Computed values

WMo2NiB3 (Cmcm, orthorhombic), (130) face / RPBE (remark: on (130), O next to Mo and W, H to Mo, Ni and W) / dissociative adsorption barrier of gas-phase H2O (RPBE) 0.23 eV / RPBE energy barrier for H2O dissociation from the molecularly adsorbed state 0.69 eV / RPBE transition-state energy for H2O dissociation 0.23 eV